{"formula": "delafossite AgAlO2", "sg": "R-3m", "case": "(11-20) surface, 7.2 Å film", "xc": "DFT-PBEsol", "surface energy γ [J/m²]": 1.40}
{"formula": "B2 RuZr", "sg": "Pm-3m", "case": "(110) surface, 6.9 Å film", "xc": "DFT-PBEsol", "surface energy γ [J/m²]": 2.38}
{"formula": "orthorhombic CoP", "case": "(1 0 0) surface, slab thickness = 12.5 Å", "xc": "MACE-MPA-0 (machine-learned potential)", "surface energy γ [J/m²]": 2.07}
{"formula": "hexagonal TaB2", "case": "(11-20) surface, slab thickness = 9.3 Å", "xc": "rev-vdW-DF2", "remark": "doubtful: it includes the strain energy of another functional's geometry", "surface energy γ [J/m²]": 2.67}
{"formula": "wurtzite InSb", "case": "(10-10) surface, slab thickness = 4.0 Å", "xc": "PET-MAD-S 1.6 (machine-learned potential)", "surface energy γ [J/m²]": 0.34}
{"formula": "tetragonal Ti2ZrHfN4", "sg": "I4/mmm", "case": "(1 0 0) surface, slab thickness = 11.0 Å", "xc": "DFT-PBEsol", "surface energy γ [J/m²]": 1.50}
{"formula": "orthorhombic Ta2O5", "sg": "Cmmm", "case": "(0 1 0) surface, slab thickness = 13.1 Å", "xc": "DFT-PBE", "surface energy γ [J/m²]": 0.61}
{"formula": "tetragonal AlScN2", "sg": "I41/amd", "case": "(1 0 1) surface, slab thickness = 7.7 Å", "xc": "RPBE", "remark": "doubtful: it includes the strain energy of another functional's geometry", "surface energy γ [J/m²]": 1.27}
{"formula": "Hf4PtCd", "sg": "C2/m", "case": "(100) surface, 11.5 Å film", "xc": "PET-MAD-S 1.6 (machine-learned potential)", "surface energy γ [J/m²]": 2.63}
{"formula": "RhCo", "sg": "R-3m", "case": "(10-10) surface, 5.3 Å film", "xc": "DFT-r2SCAN", "remark": "doubtful: it includes the strain energy of another functional's geometry", "surface energy γ [J/m²]": 2.31}
{"formula": "zinc-blende GaP", "case": "(1 1 0) surface, slab thickness = 7.7 Å", "xc": "PW91", "surface energy γ [J/m²]": 0.74, "observed": "surface energy = 1.9 J/m² (zinc-blende, (110) face)"}
{"formula": "rhombohedral ZrHgS3", "sg": "R-3c", "case": "(11-20) surface, slab thickness = 13.2 Å", "xc": "MACE-MPA-0 (machine-learned potential)", "surface energy γ [J/m²]": 0.25}
{"formula": "trigonal AlNbTiC", "sg": "P-3m1", "case": "(11-20) surface, slab thickness = 6.1 Å", "xc": "DFT-PBEsol", "surface energy γ [J/m²]": 2.75}
{"formula": "hexagonal WN", "sg": "P63mc", "case": "(10-10) surface, slab thickness = 10.1 Å", "xc": "DFT-r2SCAN", "remark": "doubtful: it includes the strain energy of another functional's geometry", "surface energy γ [J/m²]": 1.21}
{"formula": "tetragonal Zr4CAs4", "sg": "I4/mmm", "case": "(1 0 0) surface, slab thickness = 9.3 Å", "xc": "PET-OMAD-S (machine-learned potential)", "surface energy γ [J/m²]": 0.68}
{"formula": "L11 PtCu", "sg": "R-3m", "case": "(10-10) surface, 4.7 Å film", "xc": "SevenNet-0 (machine-learned potential)", "surface energy γ [J/m²]": 1.74}
{"formula": "tetragonal BiIn", "sg": "P4/nmm", "case": "(1 0 0) surface, slab thickness = 12.2 Å", "xc": "RPBE", "surface energy γ [J/m²]": 0.33}
{"formula": "orthorhombic ZrTiCrN3", "sg": "Imm2", "case": "(0 1 0) surface, slab thickness = 8.8 Å", "xc": "DFT-PBE", "surface energy γ [J/m²]": 1.04}
{"formula": "monoclinic AuRbI3", "sg": "C2/m", "case": "(0 1 0) surface, slab thickness = 11.8 Å", "xc": "DFT-r2SCAN", "surface energy γ [J/m²]": 0.13}
{"formula": "orthorhombic Fe2MoB4", "sg": "Immm", "case": "(0 0 1) surface, slab thickness = 6.3 Å", "xc": "DFT-r2SCAN", "remark": "doubtful: it includes the strain energy of another functional's geometry", "surface energy γ [J/m²]": 2.07}
{"formula": "trigonal Cu2Ru4Ta3Ti3", "sg": "P-3m1", "case": "(10-10) surface, slab thickness = 11.4 Å", "xc": "PET-OMAD-S (machine-learned potential)", "surface energy γ [J/m²]": 2.30}
{"formula": "cubic Fe", "sg": "Fm-3m", "case": "(1 1 1) surface, slab thickness = 9.8 Å", "xc": "DFT-PBE", "remark": "doubtful: it includes the strain energy of another functional's geometry", "surface energy γ [J/m²]": 2.72, "observed": "Fe (Im-3m): mean surface energy = 2 J/m² (rounded value)"}
{"formula": "In4GaAs4Sb", "sg": "R3m", "case": "(11-20) surface, 4.3 Å film", "xc": "PET-OMAD-S (machine-learned potential)", "surface energy γ [J/m²]": 0.46}
{"formula": "SnGe2SeTe2", "sg": "P3m1", "case": "(11-20) surface, 6.4 Å film", "xc": "DFT-PBE", "remark": "doubtful: the cell's symmetry or starting geometry may have kept it from a lower structure", "surface energy γ [J/m²]": 0.32}